Calculated properties

[DD-r2SCAN] alpha-Al2O3, Fe_Al, net magnetization 2 μB (q = +1), 3 μB (q = 0), metastable geometry for q = 0 (remark: a lower electronic state was found): trap level Et − Ev (0/+) = 2.55 eV, trap depth Ec − Et (0/+) = 7.60 eV
[DFT-r2SCAN] AlN in the NaCl (B1) structure containing 16.7% chromium on the metal sites, σ = 0, single SQS configuration, Al40Cr8N48 (remark: the same calculation in r2SCAN+rVV10 missed its lab check; an electronic state is unsure): E − Ewz = 74.0 meV per formula unit
[PBE0-D3(BJ)/SMD//B3LYP-D4 with no outer waters and a literature proton hydration energy] deprotonation of [Cu(C2H3O2)(H2O)] to [Cu(C2H3O2)(OH)]⁻ and H⁺ in aqueous solution, ligand, in any protonation state: acetate (remark: the same calculation in ωB97M-V/SMD missed its lab check; the method's mean absolute error on like measurements is 4.1 log units): negative base-10 logarithm of the acid dissociation constant at 25 °C = 10.0
[PBEsol ΔSCF on HSE06 geometries] amorphous SiO2 capped with amorphous HfO2, O atom (bonded to 1 H at 0.97 Å, 1 Si at 1.71 Å and 1 Hf at 2.21 Å; bonded to the added H; 0.9 Å into the amorphous SiO2 from the interface) at interstitial H (charge +1; 1.7 Å into the amorphous SiO2 from the interface) in a stack (remark: atoms' shifts narrowly missed their lab check; one small model of the interface; includes this model's interface dipole): O 1s binding energy shift relative to the average inside the defect-free amorphous HfO2 = 3.27 eV, oxygen 1s chemical shift excluding final-state screening, referred to the average photoemission line inside the amorphous HfO2 film without the defect = 1.86 eV, ΔBE(O 1s), final-state component, w.r.t. avg. BE inside defect-free a-HfO2 = 1.41 eV
[HISS] diamond cubic Si in Fd-3m, interstitial Fe next to interstitial H, net spin 3 μB at charge +2 and 2 μB at charge +1, in a metastable form at charge +2 (remark: other motions may carry the capture; a real capture probably passes through an excited state; such barriers missed their lab check, and real ones can be far lower): electron capture barrier from Marcus theory (initial charge state +2) = 0.31 eV
[detailed balance with unit sticking on r2SCAN+rVV10//rev-vdW-DF2] adsorbed MoOCl3 on Mo(321) (remark: the same calculation in rev-vdW-DF2 missed its lab check on binding energies; some starts fell apart, so it may be short-lived): log10 of the thermal desorption rate constant k_des in s⁻¹ at 200 °C = -54.1, log10 of the thermal desorption rate constant k_des in s⁻¹ at 300 °C = -41.3, log10 of the thermal desorption rate constant k_des in s⁻¹ at 400 °C = -32.4
[DFT-r2SCAN] intergranular self-diffusion of ruthenium along the (10-12)[1-210] symmetrical tilt boundary in its hcp phase (remark: this method missed its lab check; may depend on the cell's width): self-interstitial migration barrier along [10-1-1] (Ru) = 1.32 eV
[RPBE on rescaled r2SCAN geometries] cubic ZrN in Fm-3m, No. 225, chlorine trapped by the nitrogen vacancy, Cl with 6 Zr and 12 N neighbors, including N vacancy formation, chemical potentials from gaseous Cl2 for Cl and the pure element for N (remark: not checked against measurements): E_sol (no ZPE) = 4.02 eV, zero-point-corrected dissolution energy (zero-point term from r²SCAN) = 4.07 eV
[transition-state theory on HSE06-D3(BJ)//r2SCAN+rVV10 with a ωB97M-V cluster correction] otherwise H-covered 4H-SiC(11-20), reaction C2H5* → H* + C2H4(g) (β-hydride elimination; the group's β H atom goes to the Si atom that bore the alkyl) at two bonded surface atoms (Si-C2H5 and C-H), 1.07 nm² cell (remark: not checked against measurements): log10 of the rate constant in s⁻¹ at 1100 °C = -3.3, log10 of the rate constant in s⁻¹ at 1350 °C = -0.7, log10 of the rate constant in s⁻¹ at 1600 °C = 1.3
[ωB97M(2)//PBE0-D3(BJ)] gas-phase reaction IrH(PF3)4 → Ir(PF3)4 + H (remark: not checked against measurements): ΔH_diss(298 K) of the bond = 357.4 kJ/mol
[r2SCAN+rVV10] otherwise clean GaP(001)-2×4 with mixed dimers, reaction CH3* + H* → CH4(g) (recombinative desorption) at the two atoms of one dimer (Ga-CH3 and P-H), 2.36 nm² cell (remark: the surface rearranged as it relaxed): zero-point energy difference between transition state and initial state = -0.09 eV, difference in zero-point energy between the separated products and the reactant state (products minus reactant) = 0.02 eV
[rev-vdW-DF2] the reaction Al(N(CH3)2)3* + CoCl2* → Al(N(CH3)2)3Cl* + CoCl* on Al/Co-terminated CoAl(110) (remark: this method puts whole depositions too far uphill; the program warned about an electronic state): reaction energy at infinite separation of the adsorbed species = 0.03 eV